OH-terminated amorphous Al₂O₃ (7.2 OH nm⁻²), reaction [C6H6N]* + MoCl5 → Cl* + [C6H6N]MoCl4 at a full inhibitor layer of aniline (bound by aniline + OH* → C6H6N* + H2O; 4.5 per nm²), less one molecule per cell,, 1.11 nm² of surface per supercell / HSE06-D3(BJ)//r2SCAN+rVV10 (remark: not checked against measurements; one patch of a glass that a learned potential made; the slab has a lower form) / ΔE, separated reactants → separated products: -0.56 eV
reaction Ti(CH3CH(CH3)O)(NH3)* → Ti(CH3CH(CH3)OH)(NH2)* on N/Ti-terminated TiN(100) / harmonic transition-state theory on optB88-vdW//rev-vdW-DF2 (remark: the same calculation in rev-vdW-DF2 missed its lab check on barriers; a reactant or product has no intact minimum) / log10(k_1/s⁻¹), forward step, T = 200 °C: -0.6 / log10(k_1/s⁻¹), forward step, T = 300 °C: 1.6 / log10(k_1/s⁻¹), forward step, T = 400 °C: 3.2